First-principles data

When a polycrystalline fluorite CoSi2 interconnect line with no liner (trench twice as deep as wide, 295 K, diffuse walls, grains as long as the conductor is wide) is calculated with r2SCAN + a Boltzmann-Landauer line model (remark: not checked against measurements; some of the line model's inputs missed their lab checks; the grain boundaries' resistance may not be converged; a grain boundary is taken without spin, though a magnetic state lies lower; the grain boundaries' resistance may depend on the cell), the interconnect line resistance per unit length, trench width 8 nm is 3630 Ω/μm, the interconnect line resistance per unit length, trench width 10 nm is 1940 Ω/μm, the interconnect line resistance per unit length, trench width 15 nm is 639 Ω/μm, the interconnect line resistance per unit length, trench width 20 nm is 296 Ω/μm and the interconnect line resistance per unit length, trench width 50 nm is 29.3 Ω/μm. When tungsten aluminum boride MAB phase ((001) top surface, current along [100], single crystal with fully diffuse surfaces) is calculated with r2SCAN + a Boltzmann size-effect model (remark: not checked against measurements; its bulk resistivity comes from a calculation that missed its lab check), the electrical resistivity at T = 295 K for a square cross-section interconnect line with 5 nm width is 31.8 μΩ-cm, the electrical resistivity at T = 295 K for a square cross-section interconnect line with 10 nm width is 21.9 μΩ-cm and the electrical resistivity at T = 295 K for a square cross-section interconnect line with 20 nm width is 16.7 μΩ-cm. When a vacancy–B defect pair (V$_{\mathrm{N}}$–B$_{\mathrm{Si}}$) in β-silicon nitride (space group #176) (charge +1, spin 1/2, on the N site with 3 Si at a mean 1.73 Å, about Cs symmetry, nucleus: N with 3 Si at 1.69 to 1.75 Å, 1.69 Å from the atom with the most spin) is calculated with HSE (remark: this charge is never the stable one), the a$_{iso}$(¹⁴N) is 21.8 MHz, the ¹⁴N dipolar HFCC A$_{dip}$ (A∥ = A$_{iso}$ + 2A_dip) is 4.15 MHz, the C$_{Q}$(¹⁴N) is -2.08 MHz, the η$_{EFG}$ is 0.10, the spin-up minus spin-down electron count in the atom's Voronoi cell is 0.080 electrons and the net s-electron spin within the atom's projector augmented-wave sphere is 0.008 electrons. When a metal with a share of the trapped electrons at an O vacancy holding one H (charge -1; with two electrons trapped on metals) in amorphous GaZnO_x (Ga/Zn = 1/1) is calculated with HSE06 on r2SCAN geometries (remark: such values missed their lab check; a learned potential made the glass; most sites are probably less stable than at charge +1), the max abs(C_Q) of ⁷¹Ga for 8 sites with Ga as that atom is 30.2 MHz and the std. dev. (1σ) of abs(C_Q) for ⁷¹Ga over 8 sites where the atom is Ga is 4.9 MHz. When H migration by the interstitial mechanism in Nb2N (space group P-31m) (no tunneling, in the slowest direction, along [001]) is calculated with RPBE + harmonic transition-state theory on rescaled r2SCAN geometries and vibrations (remark: not checked against measurements; reaching this path from the most stable site may cost more), the common logarithm of the diffusion constant in m² s⁻¹ at 100 °C is -19.3, the common logarithm of the diffusion constant in m² s⁻¹ at 400 °C is -13.3, the common logarithm of the diffusion constant in m² s⁻¹ at 800 °C is -10.6, the effective activation energy of diffusivity, −k$_{B}$ d(ln D)/d(1/T), at 400 °C is 0.99 eV and the base-10 logarithm of the Arrhenius prefactor for diffusion in m²/s at 400 °C is -5.9. We ran r2SCAN+rVV10 with PBEsol's Born charges and ε∞ on TiO$_{2}$ anatase ((101) film at -2% biaxial strain, space group C2/m, the ideal anatase cell's axes, single domain at 0 K and fixed strain) (remark: this method missed its lab check) and found that its large-signal out-of-plane permittivity over ±1 MV/cm is 62.6, its electric-field-induced polarisation normal to the film plane at 1 MV/cm is 5.45 μC/cm2 and its stored energy density at an out-of-plane field of 1 MV/cm is 2.70 J/cm³. We ran r2SCAN+rVV10 on the etch reaction CoCl2(s) + TMEDA(g) → CoCl2(TMEDA)(g) (TMEDA = tetramethylethylenediamine) of CoCl$_{2}$(s) (space group R-3m) and found that its overall reaction energy per atom removed is -0.08 eV. When host O atom near the interface of a-Al$_{2}$O$_{3}$ on a-InGaZn$_{4}$O$_{7}$ (5.1 Å into the amorphous Al2O3 from interface 2, total charge +1, reaction: O-H → H on another O, sought towards the channel's middle) is calculated with r2SCAN + harmonic transition-state theory (remark: one path at one site in one model; only H's modes are counted; no tunnelling; not checked against measurements), the H/D KIE for the forward step at 125 °C is 2.8 and the H/D KIE for the forward step at 400 °C is 2.0.